gaseous HfH4, name: hafnium tetrahydride by binary-encounter-Bethe (BEB) theory on G0W0 levels//ωB97X-D3(BJ) (remark: not checked against measurements) => total ionisation cross section σ_ion for 100 eV electrons 6.40 Å², total ionisation cross section σ_ion for 200 eV electrons 4.82 Å², total ionisation cross section σ_ion for 500 eV electrons 2.73 Å², total ionisation cross section σ_ion for 1000 eV electrons 1.63 Å²
ordered AlSb₀.₁₂₅As₀.₈₇₅ (F4̄3m), Ta replacing Al, ordered alloy, 16e, As×4 at 2.48 Å on average by r2SCAN with HSE06 band edges (remark: such peaks were too low in GaN) => emission maximum assuming radiative electron capture by a center of charge +1 0.77 eV
ligand redistribution MoO₂I₂(g) + Al(C₂H₅)₃(g) → MoO₂(C₂H₅)I(g) + Al(C₂H₅)₂I(g) by transition-state theory with Eckart tunneling on PW6B95-D3(BJ)//ωB97X-D3(BJ) (remark: not checked against measurements; overstated, as the saddle lies below the reactants) => log10 of the bimolecular rate constant in cm³/(molecule·s) at 100 °C (high-pressure limit) -10.1, log10 of the bimolecular rate constant in cm³/(molecule·s) at 200 °C (high-pressure limit) -11.3, log10 of the bimolecular rate constant in cm³/(molecule·s) at 300 °C (high-pressure limit) -12.2, log10 of the bimolecular rate constant in cm³/(molecule·s) at 400 °C (high-pressure limit) -12.8
amorphous In-Ga oxide (In:Ga = 3:1), Ga atom (bonded to 4 O; 2.67 Å from the defect) at interstitial H (charge -1; as H on metal; nearest metals In at 1.9 Å, In at 2.0 Å, Ga at 2.7 Å, In at 3.2 Å and In at 3.2 Å) by HSE06 on r2SCAN geometries (remark: such values missed their lab check; a learned potential made the glass; usually not the lowest form at this charge; includes a lasting rearrangement of the glass) => quadrupole interaction constant C_Q of the ⁷¹Ga nucleus 19.0 MHz
dissociation of adsorbed Si₃H₈ into adsorbed SiH₃SiH₂ and SiH₃ on Si-terminated NiSi₂(111) with 8.7 preadsorbed Cl atoms per nm², 1.15 nm² of surface per periodic cell by harmonic transition-state theory on r2SCAN+rVV10//rev-vdW-DF2 (remark: the same calculation in rev-vdW-DF2 missed its lab check on clean surfaces' barriers; the surface itself rearranges; the layer rearranges into a higher form than its reference, and a lower one may exist; an adsorbed state may be short-lived; no saddle, and the path may rise further) => log10 of the reverse rate coefficient in s⁻¹ per surface site at 300 °C, for unit coverages of the reacting species 3.7
MoF₆* + SiI₃* → MoF₅* + SiFI₃* over the Mo/Si-terminated (110) surface of the tetragonal polymorph of MoSi₂ by r2SCAN+rVV10//rev-vdW-DF2 (remark: the same calculation in rev-vdW-DF2 missed its lab check; the path may rise further; only an estimate, as no saddle converged) => E_a relative to separately adsorbed reactants 0.63 eV
SiHMe3 adsorbed on bare rutile SnO2(110), coverage 0.78 per nm², intact by r2SCAN+rVV10 (remark: at best metastable, as a reacted form is lower in r2SCAN+rVV10) => surface preparation energy (distortion to the adsorption geometry) 0.14 eV, energy cost of distorting the adsorbate from its free geometry to its adsorbed geometry 0.15 eV, interaction energy of the deformed adsorbate and surface -1.61 eV, ΔE_c,nl on adsorption (nonlocal dispersion term) -0.40 eV
gas-phase reaction Ru(C2H5)Cp(CO)2 + C6H5OH → Ru(OC6H5)Cp(CO)2 + C2H6, second reactant: a molecular model of a phenolic hydroxyl; surface modeled: an oxidised carbon mask, or a resist by transition-state theory with Eckart tunneling on ωB97M-V//ωB97X-D3(BJ) (remark: not checked against measurements) => log10 of the per-collision reaction probability at 100 °C in the high-pressure limit -25.1, log10 of the per-collision reaction probability at 200 °C in the high-pressure limit -21.3, log10 of the per-collision reaction probability at 300 °C in the high-pressure limit -18.7, log10 of the per-collision reaction probability at 400 °C in the high-pressure limit -16.9